Calculations on CsSrCO3F (P-6m2) with SCAN+rVV10 yield a formation energy of -2.68 eV/atom.